With r2SCAN, we obtain for an O atom (bonded to 2 In and 1 Zn; to 3 In without the defect; 3.31 Å from the defect) at interstitial H (charge -1; as a hydroxyl; nearest metals Ga at 2.5 Å, Zn at 2.7 Å, In at 2.8 Å, In at 3.1 Å and In at 3.1 Å) in a-InGaZnO4 at a low density of 4.75 g/cm³ (remark: such values missed their lab check; a learned potential made the glass; metals trap two of the electrons, and in HSE06 such forms are almost never as stable as charge +1; includes a lasting rearrangement of the glass) a quadrupole coupling C_Q of ¹⁷O of 4.18 MHz and a field-gradient asymmetry η of 0.68.